QSGW predicts that ScAlO3 perovskite (Pnma) has a calculated Eg of 9.05 eV. the study of a defect (r²SCAN, along one configuration coordinate) predicts that a substitutional P impurity at the S site in SrCuMgGaS4 (P31, no. 144) has a room-temperature linewidth of the acceptor emission band of 0.34 eV and a HR factor of the defect of 11.5. r2SCAN meta-GGA gives LaHfTaO6 (Pna21) a modulus of rigidity (G) of 85 GPa and an elastic modulus (E) of 218 GPa. r2SCAN meta-GGA predicts that GaAl3Sb4 (I-42m, no. 121) has a calculated density of 4.52 g/cc, a signed distance to the hull of all other phases (positive above) of 2 meV atom⁻¹ and a cohesive energy per atom of 3.23 eV/atom. r2SCAN meta-GGA gives TiTa2C3 (130) (Immm, no. 71) a WF of 3.55 eV. HSE06 hybrid DFT gives AgCuTh2N2Se2 (Pccm, no. 49) a calculated Eg of 1.87 eV. r²SCAN+rVV10 predicts that spinel Lu2CdSe4 (310) has an E_surf of 0.80 J/m2. r²SCAN+rVV10 gives RhBi6 (R-3m) a formation energy from the elements of 0.00 eV/atom. r2SCAN meta-GGA gives Na2CaMn2GeV2O12 (I41/acd, no. 142) a formation energy from the elements of -2.42 eV/atom. HSE06 hybrid DFT predicts that wurtzite AlP (P63mc) has a magnetic moment per atom of 0.00 μB per atom. r2SCAN meta-GGA gives TiRh3Ir8 (P-3m1, no. 164) a calculated density of 18.57 g/cc, a signed distance to the hull of all other phases (positive above) of 27 meV atom⁻¹, a cohesive energy per atom of 6.75 eV/atom and a DOS at the Fermi level of 0.79 per eV per atom. r2SCAN meta-GGA predicts that Pd2Cu (101) (Immm, no. 71) has an E_surf of 1.53 J/m2. HSE06 hybrid DFT gives TlZnB5O10 (P21/c, no. 14) a calculated Eg of 3.39 eV. r²SCAN+rVV10 predicts that Sr2BiGaS5 (Pnma, no. 62) has an atomic volume of 24.7 Å³/atom. r2SCAN meta-GGA predicts that Co3RuPd2 (001) (P21/m, no. 11) has a r2SCAN energy change on adsorption of H2O without dissociation of -0.32 eV. RPBE predicts that SrCo2Ga5 (Immm) has an energy of nitrogen adsorption with the revised Perdew–Burke–Ernzerhof (RPBE) functional of 0.17 eV.